Simulation summary

rev-vdW-DF2 gives an ordered monolayer of the carboxylic acid C5H10O2 (R-COOH → RCOO* + H*, R = butyl, H* on a surface anion) on bare GaN(10-10) (2.43 molecules per nm², 2 per cell) (remark: this kind of calculation missed its lab check; such tilts were far too large) a mean tilt angle θ of the tails relative to the surface normal of 93.5 degrees.
r²SCAN gives cubic SrTiO3 (Pm-3m) doped with H on 2.08% of the O sites (1.0×10²¹ cm⁻³) (without spin-orbit coupling, periodic arrangement of neutral dopant atoms, undoped bulk r2SCAN cell dimensions) (remark: not checked against measurements) a doping-induced valence band edge shift (aligned at the host cores) of -0.066 eV, a spectral weight PKm(k) of the valence band edge state of 94 %, a H character at the top of the valence band of 0.0 %, a change in CBM energy due to doping, with the host atom cores as reference of 0.085 eV, a spectral weight PKm(k) of the conduction band edge state of 99 % and a H character at the bottom of the conduction band of 0.0 %.
HISS predicts that a complex of a substitutional O impurity at the N site and the N vacancy in beta-Si3N4 (3-fold Si-coordinated N site (mean distance 1.73 Å) and 3-fold Si-coordinated N site (mean distance 1.74 Å), total magnetic moment 0 μB for q = 0 and 1 μB for q = -1, metastable configuration for q = -1) (remark: from an extrapolated curve; such barriers missed their lab check, and real ones can be far lower) has a classical electron capture barrier at charge 0 from the configuration coordinate diagram of 0.08 eV.
r2SCAN+rVV10 predicts that the etch step (*Ge)(*GeH)2Ge(OH) + H2O(g) → (*Ge)(*GeH)Ge(OH)2 + *GeH2 (H2O breaking the Ge-Ge chain bond) on hydrogen-terminated germanium (110) with one Ge-H bond per top-layer atom (A_cell = 1.36 nm²) has a Ge-O distance at the transition state (a bond that the reaction forms) of 1.91 Å, a Ge-H distance at the transition state (a bond that the reaction forms) of 1.79 Å, an oxygen–hydrogen separation in the transition state for the bond that breaks of 1.19 Å, a TS bond distance of the Ge–Ge bond cleaved in the reaction of 3.55 Å and a lower bound on the imaginary frequency of the transition state of 679 cm-1.